rutile tin(IV) oxide, Mg_Sn defect, charge +1, spin 3/2, about Cs symmetry, nucleus: Sn with 6 O at 2.02 to 2.20 Å, 2.2 Å from the atom with the most spin, mean of 2 alike
functional: DD-PBE0 on HSE06 geometries
remark: a lower, rearranged state exists; the ground state is unsure
local spin population from Voronoi analysis: -0.007 electrons

4H-carborundum, V_C–F_C pair, 4H polytype, charge 0, spin 1/2, on the quasi-cubic site of C and the quasi-cubic site of C, about C1 symmetry, nucleus: Si with 4 C at 1.87 to 1.89 Å, 2.9 Å from the atom with the most spin
functional: HSE06
local spin population from Voronoi analysis: 0.025 electrons
Ns↑ − Ns↓ in the atom's PAW sphere: 0.004 electrons
p contribution to the site's PAW-sphere spin magnetisation: 0.003 electrons
d-orbital spin population in the atom's PAW sphere: 0.006 electrons